Mg2Ge2PSb2As (space group C2) by PET-OMat-S (machine-learned potential) → transverse speed of sound in a polycrystal 2.247 km/s, elastic Debye temperature 246.5 K
Ba2Ca2Cd2AsPBi2 (space group Cm) by SevenNet-0 (machine-learned potential) → transverse speed of sound in a polycrystal 1.117 km/s, elastic Debye temperature 118.3 K